First-principles data

Calculations on near-interfacial V_O in an amorphous HfO$_2$/In$_2$O$_3$ bilayer, both layers amorphous (1.0 Å into the amorphous HfO2 from interface 1, total charge 0, reaction: the O vacancy + H2 → 2 H on its cations) with HISS (remark: one path at one site in one model; an end point may not be fully relaxed; may include a change elsewhere in the stack; not checked against measurements) yield an energy of the final state with respect to the neutral site plus free H$_2$ of -0.56 eV.
Calculations on near-interfacial V_O in an amorphous Al$_2$O$_3$/InGa$_3$Zn$_2$O$_8$ bilayer, both layers amorphous (0.4 Å into the amorphous Al2O3 from interface 2, total charge 0, reaction: among the atoms of the O vacancy + H2, a step that breaks Ga-H, Zn-O, Zn-O, O-Al and O-H and forms Ga-H, Zn-O, Zn-O, O-Al, Al-H, Al-O and Al-H) with RPBE (remark: one path at one site in one model; not checked against measurements) yield an energy of the final state with respect to the neutral site plus free H$_2$ of 0.35 eV.
Calculations on V_O near the interface of Al$_2$O$_3$ with cation-terminated In$_{0.5}$Ga$_{0.5}$As(001) (0.1 Å into the In0.5Ga0.5As from interface 1, the upper cation-terminated (001) face of In0.5Ga0.5As against Al2O3, total charge 0, reaction: the O vacancy + H2 → 2 H on its cations) with r²SCAN+rVV10 (remark: one path at one site in one model; an end point may not be fully relaxed; the path dips below its end; not checked against measurements) yield an energy of the final state with respect to the neutral site plus free H$_2$ of 1.07 eV.
Calculations on an O vacancy near the interface of orthorhombic Hf$_{0.5}$Zr$_{0.5}$O$_2$(100) on amorphous Al$_2$O$_3$ (0.7 Å into the amorphous Al2O3 from interface 1, total charge 0, reaction: the O vacancy + H2 → 2 H on its cations) with HISS (remark: one path at one site in one model; may include a change elsewhere in the stack; not checked against measurements) yield an energy of the final state with respect to the neutral site plus free H$_2$ of -1.45 eV.
With RPBE, we obtain for near-interfacial V_O in an amorphous Al$_2$O$_3$/InGaZn$_4$O$_7$ bilayer, both layers amorphous (5.2 Å into the amorphous Al2O3 from interface 1, total charge 0, reaction: the O vacancy + H2 → 2 H on its cations) (remark: one path at one site in one model; may include a change elsewhere in the stack; not checked against measurements) an energy of the final state with respect to the neutral site plus free H$_2$ of -0.10 eV.
With HSE06 hybrid DFT, we obtain for near-interfacial V_O in an amorphous La$_2$O$_3$/SiO$_2$ bilayer, both layers amorphous (1.8 Å into the amorphous La2O3 from interface 1, total charge 0, reaction: the O vacancy + H2 → 2 H on its cations) (remark: one path at one site in one model; the products have a lower arrangement; not checked against measurements) an energy of the final state with respect to the neutral site plus free H$_2$ of -2.14 eV.
Calculations on an oxygen vacancy near the a-Al$_2$O$_3$/β-Ga$_2$O$_3$($\bar{2}$01) interface (3.1 Å into the amorphous Al2O3 from interface 1, total charge 0, reaction: the O vacancy + H2 → 2 H on its cations) with r2SCAN meta-GGA (remark: one path at one site in one model; not checked against measurements) yield an energy of the final state with respect to the neutral site plus free H$_2$ of -0.84 eV.
Calculations on an O vacancy near the interface of SiO2 on Si(001) (0.0 Å into the Si from interface 1, total charge 0, reaction: Si-Si + H2 → Si-H + H-Si) with r²SCAN+rVV10 (remark: one path at one site in one model; the products have a lower arrangement; not checked against measurements) yield an energy of the final state with respect to the neutral site plus free H$_2$ of 0.60 eV.
With r²SCAN+rVV10, we obtain for an O vacancy near the interface of amorphous ZrO2 on amorphous Al2O3 (0.1 Å into the amorphous Al2O3 from interface 1, total charge 0, reaction: the O vacancy + H2 → 2 H on its cations) (remark: one path at one site in one model; the H2 is bound to the site; not checked against measurements) an energy of the final state with respect to the neutral site plus free H$_2$ of -0.76 eV.
With HSE06 hybrid DFT, we obtain for regular Hf-O bond near the a-HfO$_2$/a-InGa$_3$Zn$_2$O$_8$ interface (3.0 Å into the amorphous HfO2 from interface 1, total charge 0, reaction: Hf-O + H2 → Hf-H + H-O) (remark: one path at one site in one model; the products have a lower arrangement; not checked against measurements) an energy of the final state with respect to the neutral site plus free H$_2$ of 1.40 eV.
Calculations on a regular Al-O bond near the interface of Al2O3 on Ge(001) (0.9 Å into the amorphous Al2O3 from interface 1, the upper (001) face of Ge against Al2O3, total charge 0, reaction: Al-O + H2 → Al-H + H-O) with RPBE (remark: one path at one site in one model; the end is hardly a minimum; not checked against measurements) yield an energy of the final state with respect to the neutral site plus free H$_2$ of 2.71 eV.
Calculations on an O vacancy near the interface of Al2O3 on Al0.25Ga0.75N(0001) (0.8 Å into the amorphous Al2O3 from interface 1, the Ga face, (0001), of Al0.25Ga0.75N against Al2O3, total charge 0, reaction: the O vacancy + H2 → 2 H on its cations) with r2SCAN meta-GGA (remark: one path at one site in one model; an end point may not be fully relaxed; the path dips below its end; the products have a lower arrangement; not checked against measurements) yield an energy of the final state with respect to the neutral site plus free H$_2$ of 0.61 eV.